TaWSi4 (space group P-1) was studied in DFT (PBEsol), where its volume equals 13.9 Å3/atom.

Within DFT (PBEsol), RbZrFeAs2 (space group I-4m2) is found to have a volume of 25.3 Å3/atom.

Ni6Ge2P (space group P-62m) was studied in DFT (PBEsol), where its volume equals 11.3 Å3/atom.

GeCSi6 (space group Pm) was studied in PET-OMAD-S (machine-learned potential), where its volume equals 17.5 Å3/atom.